DFT results

DFT-r2SCAN run on MoRe3B4 (space group P3m1) finished: depth of absorption at 30.4 nm by TDDFT = 20.6 nm, depth of absorption at 58.4 nm by TDDFT = 5.2 nm, reflectance at 30.4 nm by TDDFT = 0.68 %, reflectance at 58.4 nm by TDDFT = 43.5 %
r²SCAN+rVV10 run on Sb4Se5S (space group R3m) finished: net magnetic moment = 0.00 μB per atom